Computed values

At the harmonic transition-state theory on rev-vdW-DF2 level, the decomposition HCOOH* → HCO* + OH* at 1.3 (Cp) nm⁻² precoverage on Ru(0001) (slab area 1.59 × 10⁻¹⁴ cm² per cell) (remark: this method missed its lab check on clean surfaces' barriers; an adsorbed state may be short-lived) shows a log10 of the backward rate constant in s⁻¹ (300 °C, per site at unit coverages) of 5.5.